Simulation summary

crystal  system  theory  remark  result  measured
TiSi2/Si(001) metal-semiconductor junction, with segregated Hf  -  r2SCAN with HSE06 band edges  this method failed its lab check  electron barrier height 0.44 eV; hole barrier height 0.68 eV  -
LaIr2/GaN(0001) metal-semiconductor junction  -  r2SCAN with HSE06 band edges  this method failed its lab check  electron barrier height 0.34 eV; hole barrier height 2.81 eV  -
monolayer MoSe2 on a Ti(10-10) electrode  -  r2SCAN+rVV10 with HSE06 band edges  the sheet didn't stay whole; this method failed a lab check: a barrier's change between two contacts, against spectra  electron barrier height 0.92 eV; hole barrier height 0.885 eV  -
interfacial Pt_Ni in NiSi2(001)/Si(001)  1.69×10¹⁴ per cm²  HSE  this method puts another site lower; an idealized interface; the same calculation in r2SCAN failed its lab check  electron Schottky barrier height 0.28 eV; hole Schottky barrier height 0.87 eV  -
cubic NaCl(100) contacted by orthorhombic ScGe2(010)  -  r2SCAN+rVV10 with HSE06 band edges  this method failed a lab check: a barrier's change between two metals on one substrate  electron barrier height 0.65 eV; hole barrier height 6.04 eV  -
Pb on Si(001)  -  r2SCAN with HSE06 band edges  -  electron barrier height 0.78 eV; hole barrier height 0.34 eV  Pb on Si: Schottky barrier for electrons = 0.61 eV (single crystal, (111) face, intimate contact on vacuum-cleaved surface, J-V and photoelectric), Schottky barrier for holes = 0.55 eV (300 K)
La0.6Y0.4O1.5/4H-SiC  -  r2SCAN with hybrid band edges  a learned potential made the glass; this method failed a lab check: barrier for electrons  electron tunneling barrier 0.039 eV  -
LaGa2/InGaAs2(110) metal-semiconductor junction  -  r2SCAN with HSE06 band edges  this method failed its lab check  electron barrier height -0.18 eV; hole barrier height 0.69 eV  -